Computed values

MoO$_{3}$ (molybdenum oxide) (No. 7) | DFT-r2SCAN | single-crystal elastic constant C46 -6.1 GPa
CuPdZr$_{2}$F$_{11}$ (copper palladium zirconium fluoride) (No. 12) | DFT-r2SCAN | mean atomic volume 14.7 Å³/atom